{"formula": "nickel monosilicide (NiSi)", "sg": "Pnma", "case": "Al_Si–N_Ni pair with N off-center, MnP prototype, 96 sites in the supercell, d = 1.89 Å, site distance 2.31 Å, common host neighbours: 1, 2 Si + 1 Ni around N", "xc": "r2SCAN meta-GGA", "minimum N-Si distance [Å]": 1.77, "N off-site displacement [Å]": 1.04}